Simulation summary

1. amorphous InGaZnO4, O atom (bonded to 1 Ga and 2 Zn; 3.16 Å from the defect) at interstitial H (charge +1; as a hydroxyl; nearest metals Ga at 2.4 Å, Zn at 2.6 Å, Ga at 2.6 Å, Ga at 3.1 Å and Zn at 3.1 Å): r²SCAN (remark: not checked against measurements; a learned potential made the glass; without the cell's charged background, about 0.2 eV higher per unit of positive charge; with the core hole its sign may differ) O 1s binding energy shift in the initial-state approximation, relative to the O mean in the pristine film -0.32 eV, O 1s BE shift (initial state only, same atom, defective minus pristine) 0.06 eV